Computed values

We ran HISS on Zr$_{2}$ZnAgIn$_{2}$ (P-6m2) (remark: doubtful: the cell and its end members may not have kept one structure) and found that its ΔH$_{mix}$ relative to ZrAgIn (P63/mmc) and ZrZnIn (P63/mmc) is -0.359 meV atom⁻¹. When Zr$_{4}$Zn$_{3}$AgIn$_{4}$ (Imm2) is calculated with r²SCAN (remark: doubtful: the cell and its end members may not have kept one structure), the ΔH$_{mix}$ relative to ZrAgIn (P63/mmc) and ZrZnIn (P63/mmc) is -0.365 meV atom⁻¹.